Computed values

According to rVV10, a sheet of TaSnS4 in C2/m (2 layers) has a D(E) averaged from about 0.2 eV below to about 0.2 eV above E$_F$ of 0.411 states/eV per atom.
According to hybrid DFT (HSE06), the (010) surface of YSc2PtGa3Ge2 in Amm2 (17.8 Å film) has a D(E) averaged from about 0.2 eV below to about 0.2 eV above E$_F$ of 0.250 states/eV per atom.